DFT results

1. PtCuZn3Sn2 (space group P63/mmc), Bi substituting for Sn, 1 in 12: DFT (PBEsol) substitutional energy 0.7 eV